Task: estimate the r2SCAN+rVV10 result for zinc blende AlN with Be on 8.33% of the cation sites and O on 8.33% of the anion sites (stress-free, one quasi-random Al44Be4N44O4 cell).
Answer: effective coordination number of Al 4.0, mean bond length of Al 1.881 Å, effective coordination number of Be 3.0, mean bond length of Be 1.715 Å, effective coordination number of N 3.9 and mean bond length of N 1.869 Å

Q: What does r2SCAN+rVV10 give for polar orthorhombic (Pca21) Hf0.5Zr0.5O2 with Al on 6.25% of the cation sites and compensating vacancies on 1.56% of the O sites ((001) film at -3% biaxial strain, one quasi-random Hf15Zr15Al2O63 cell)?
A: The effective coordination number of Al is 5.3, the mean bond length of Al is 1.908 Å, the effective coordination number of Hf is 6.7, the mean bond length of Hf is 2.108 Å, the effective coordination number of Zr is 6.6 and the mean bond length of Zr is 2.115 Å.

Q: What does r2SCAN+rVV10 give for antipolar orthorhombic (Pbca) ZrO2 with Al on 6.25% of the cation sites and compensating vacancies on 1.56% of the O sites (clamped to the polar phase's (111) plane at +3% biaxial strain, in its own lowest orientation, one quasi-random Zr30Al2O63 cell)?
A: The effective coordination number of Al is 4.0, the mean bond length of Al is 1.847 Å, the effective coordination number of Zr is 6.6, the mean bond length of Zr is 2.157 Å, the effective coordination number of O is 3.2 and the mean bond length of O is 2.133 Å.

Q: What does r2SCAN+rVV10 give for beryllium-doped cubic rocksalt Al0.67Sc0.33N (18.8% of cation sites) with a compensating nitrogen deficiency of 6.25% of the N sites (fully relaxed Al23Sc16Be9N45 supercell, one special quasi-random structure)?
A: The effective coordination number of Al is 5.5, the mean bond length of Al is 2.042 Å, the effective coordination number of Sc is 5.5, the mean bond length of Sc is 2.161 Å, the effective coordination number of Be is 3.0 and the mean bond length of Be is 1.712 Å.

Task: estimate the r2SCAN+rVV10 result for layered hexagonal Al0.83Sc0.17N doped with 8.33 cat% La, held flat (fully relaxed Al36Sc8La4N48 supercell, one special quasi-random structure).
Answer: effective coordination number of Al 4.3, mean bond length of Al 1.967 Å, effective coordination number of La 4.9, mean bond length of La 2.336 Å, effective coordination number of Sc 4.7 and mean bond length of Sc 2.110 Å

Task: estimate the r2SCAN+rVV10 result for Al-doped, O-deficient tetragonal HfO2 (P42/nmc) with Al on 6.25% of cation sites and compensating vacancies on 1.56% of O sites (polar-phase (001) in-plane lattice, ε∥ = +2%, this phase in its lowest-energy epitaxial orientation, single quasirandom Hf30Al2O63 supercell) (remark: the tetragonal cell is distorted, and is tetragonal only on average).
Answer: effective coordination number of Al 4.0, mean bond length of Al 1.798 Å, effective coordination number of Hf 6.2, mean bond length of Hf 2.126 Å, effective coordination number of O 3.0 and mean bond length of O 2.099 Å

Task: estimate the r2SCAN+rVV10 result for the anatase polymorph of TiO2 with 1 O-site vacancy and substitution of 2 Ti by Al per 12 formula units (lowest-energy configuration in the search, zero-stress geometry, symmetry C2/m) (remark: not checked against measurements).
Answer: effective coordination number of Al 4.9, largest displacement of Al from its ideal site 0.30 Å and largest displacement of O from its ideal site 1.21 Å

Task: estimate the r2SCAN+rVV10 result for monoclinic (P21/c) HfO2 with Al on 3.12% and Gd on 3.12% of cation sites and compensating vacancies on 1.56% of O sites (fully relaxed Hf30AlGdO63 supercell, one special quasi-random structure).
Answer: effective coordination number of Al 4.9, mean bond length of Al 1.905 Å, effective coordination number of Hf 6.6, mean bond length of Hf 2.123 Å, effective coordination number of Gd 6.7 and mean bond length of Gd 2.279 Å